Simulation summary

| crystal | space group | case | functional | mean distance from Pb to its 12 nearest neighbours [Å] |
|---|---|---|---|---|
| Pt10SnPb | Pmma, #51 | (2,2) superlattice | r2SCAN | 2.875 |